Computed values

Formula & Space group & Theory & Bulk elastic modulus [GPa] \\
\hline
hexagonal Ru$_{7}$B$_{3}$ & P6$_{3}$mc, #186 & GGA-PBEsol & 325 \\